DFT results

| compound | symmetry | case | functional | remark | result |
|---|---|---|---|---|---|
| HfTa2N | P4/nmm, #129 | - | SOGGA | - | calculated bandgap 0.0 eV |
| Zr3CoAl3Sn2(10-10) surface | P-62m, #189 | film thickness 6.0 Å | HSEsol | doubtful | N(E) within ~0.2 eV of EF 0.251 states/eV per atom |